Computed values

Q: What does r²SCAN+rVV10 give for a zero-bias junction of w-Al0.67Sc0.33N(0001) with Ti-terminated TiN(111) on both sides (8 cation planes thick, ordered alloy with zigzag chains of the rarer cation, rock-salt TiN strained to fit the film, abrupt single-domain model, polarized from bottom to top, with one added N atom in the layer of cation plane 2 from the bottom, one per 55 Å², neutral cell, planes counted from the interface that the polarization points away from) (remark: not checked against measurements; the electrode is strained by up to 5.6%)?
A: The DOS(EF) of cation plane 7 is 0.0064 per eV per cation and the DOS(EF) of cation plane 8 is 0.023 per eV per cation.

Task: estimate the r²SCAN+rVV10 result for a shorted capacitor of polar (Pca21) Hf0.5Zr0.5O2 (001) on Ti-ended TiN(111) and under Ir(111) (8 cation planes thick, ordered alloy, rock-salt TiN and fcc Ir strained to fit the film, abrupt single-domain model, polarization counted from cubic fluorite, polarized away from the top interface, planes counted from the interface that the polarization points away from) (remark: not checked against measurements; the top electrode is strained by up to 6.9%; the film became distorted at an interface).
Answer: DOS(EF) of cation plane 7 0.033 per eV per cation and DOS(EF) of cation plane 8 0.28 per eV per cation

Task: estimate the r²SCAN+rVV10 result for FE BaTiO3 (tetragonal, P4mm, (001) orientation) between the O-terminated (110) faces of two RuO2 electrodes shorted together (11 cation planes thick, ending in TiO2, rutile RuO2 strained to fit the film, abrupt single-domain model, polarity named as it started, planes counted from the interface that the polarization points away from) (remark: not checked against measurements; the film didn't stay uniform, so its phase and any polarization are only the starting ones).
Answer: DOS(EF) of cation plane 7 7.7e-05 per eV per cation, DOS(EF) of cation plane 8 1.8e-05 per eV per cation, DOS(EF) of cation plane 9 0.0011 per eV per cation, DOS(EF) of cation plane 10 0.00098 per eV per cation and DOS(EF) of cation plane 11 0.066 per eV per cation

Q: What does r²SCAN+rVV10 give for (001)-oriented polar orthorhombic Hf0.5Zr0.5O2 (space group Pca2_1) between short-circuited (110)-oriented molybdenum electrodes (8 cation planes thick, ordered alloy, bcc Mo strained to fit the film, abrupt single-domain model, polarization counted from cubic fluorite, with Hf in place of all the outermost cations at its top interface, polarized away from the top interface, planes counted from the interface that the polarization points away from) (remark: not checked against measurements)?
A: The DOS(EF) of cation plane 7 is 0.0081 per eV per cation and the DOS(EF) of cation plane 8 is 0.15 per eV per cation.

Q: What does r²SCAN+rVV10 give for (001)-oriented polar orthorhombic HfO2 (space group Pca2_1) between short-circuited (110)-oriented platinum electrodes (8 cation planes thick, fcc Pt strained to fit the film, abrupt single-domain model, polarization counted from cubic fluorite, polarized from bottom to top, with one O moved from the film's outermost layer into the electrode at the top interface, one per 79 Å², neutral cell, planes counted from the interface that the polarization points away from) (remark: not checked against measurements; the electrode is strained by up to 6.2%; an electrode reconstructed; the defect may be spread over several sites)?
A: The DOS(EF) of cation plane 7 is 0.0036 per eV per cation and the DOS(EF) of cation plane 8 is 0.056 per eV per cation.

Q: What does r²SCAN+rVV10 give for the CoAl(110)/w-AlN(0001)/CoAl(110) heterostructure under short-circuit boundary conditions (8 cation planes thick, CsCl-type CoAl strained to fit the film, abrupt single-domain model, polarized from bottom to top, with one N vacancy in the outermost layer at the top interface, one per 42 Å², neutral cell, planes counted from the interface that the polarization points away from) (remark: not checked against measurements)?
A: The DOS(EF) of cation plane 7 is 0.0046 per eV per cation and the DOS(EF) of cation plane 8 is 0.017 per eV per cation.

Q: What does r²SCAN+rVV10 give for the NiAl(110)/w-AlN(0001)/NiAl(110) heterostructure under short-circuit boundary conditions (8 cation planes thick, CsCl-type NiAl strained to fit the film, abrupt single-domain model, polarized from bottom to top, with one N moved from the film's outermost layer into the electrode at the top interface, one per 42 Å², neutral cell, planes counted from the interface that the polarization points away from) (remark: not checked against measurements; the electrode is strained by up to 6.0%)?
A: The DOS(EF) of cation plane 7 is 0.011 per eV per cation and the DOS(EF) of cation plane 8 is 0.017 per eV per cation.

Task: estimate the r²SCAN+rVV10 result for a short-circuited capacitor of tetragonal P4mm BaTiO3 (001) between a SrO-terminated SrRuO3(001) bottom electrode and an Al(001) top electrode (17 cation planes thick, ending in TiO2, cubic perovskite SrRuO3 and fcc Al strained to fit the film, abrupt single-domain model, polarized away from the top interface, reached by spontaneous reversal from the opposite polarity, planes counted from the interface that the polarization points away from) (remark: not checked against measurements; an electrode reconstructed).
Answer: DOS(EF) of cation plane 7 0.13 per eV per cation, DOS(EF) of cation plane 8 0.0013 per eV per cation, DOS(EF) of cation plane 9 0.071 per eV per cation, DOS(EF) of cation plane 10 0.00067 per eV per cation, DOS(EF) of cation plane 11 0.031 per eV per cation and DOS(EF) of cation plane 12 0.00027 per eV per cation

Q: What does r²SCAN+rVV10 give for a CoAl(001)/KNbO3(001)/CoAl(001) capacitor (P4mm film, Co-terminated electrodes) under short-circuit boundary conditions (16 cation planes thick, ending in NbO2 below and KO above, CsCl-type CoAl strained to fit the film, abrupt single-domain model, polarized toward the top interface, reached by spontaneous reversal from the opposite polarity, planes counted from the interface that the polarization points away from) (remark: not checked against measurements)?
A: The DOS(EF) of cation plane 7 is 0.00024 per eV per cation, the DOS(EF) of cation plane 8 is 4.6e-06 per eV per cation, the DOS(EF) of cation plane 9 is 0.00016 per eV per cation, the DOS(EF) of cation plane 10 is 6.6e-06 per eV per cation, the DOS(EF) of cation plane 11 is 0.00072 per eV per cation and the DOS(EF) of cation plane 12 is 4.3e-05 per eV per cation.

Task: estimate the r²SCAN+rVV10 result for the Pt(111)/wz-Al0.67Sc0.33N(0001)/Pt(111) heterostructure under short-circuit conditions (8 cation planes thick, ordered alloy with zigzag chains of the rarer cation, fcc Pt strained to fit the film, abrupt single-domain model, polarized from bottom to top, with one added N atom in the bottom electrode, one per 55 Å², neutral cell, planes counted from the interface that the polarization points away from) (remark: not checked against measurements).
Answer: DOS(EF) of cation plane 7 0.010 per eV per cation and DOS(EF) of cation plane 8 0.018 per eV per cation

Q: What does r²SCAN+rVV10 give for a shorted capacitor of wurtzite Al0.67Sc0.33N (0001) between Si-ended NiSi2(111) electrodes (8 cation planes thick, ordered alloy with zigzag chains of the rarer cation, fluorite-type NiSi2 strained to fit the film, abrupt single-domain model, polarized from bottom to top, with one N vacancy in the outermost layer at the top interface, one per 83 Å², neutral cell, planes counted from the interface that the polarization points away from) (remark: not checked against measurements)?
A: The DOS(EF) of cation plane 7 is 0.0088 per eV per cation and the DOS(EF) of cation plane 8 is 0.045 per eV per cation.

Task: estimate the r²SCAN+rVV10 result for the Mo(110)/wz-Ga0.67Sc0.33N(0001)/Mo(110) heterostructure under short-circuit conditions (8 cation planes thick, ordered alloy with zigzag chains of the rarer cation, bcc Mo strained to fit the film, single domain, planes counted from the interface that the polarization points away from) (remark: not checked against measurements; the electrode is strained by up to 5.2%; an interface reacted).
Answer: DOS(EF) of cation plane 7 0.023 per eV per cation and DOS(EF) of cation plane 8 0.069 per eV per cation